{"formula": "monoclinic Zn3Te2Se", "sg": "Cc", "xc": "r2SCAN+rVV10", "magnetic moment [μB/atom]": 0.00}
{"formula": "CaAg10Zn2", "sg": "Fmmm", "xc": "r2SCAN", "product of λ and the phonons' mean square energy in r2SCAN, with any correction for spin-orbit coupling [meV²]": 43, "logarithmic mean energy of the phonons that couple in r2SCAN, with any correction for spin-orbit coupling [meV]": 9.8, "thermodynamic critical field at 0 K [mT]": 0}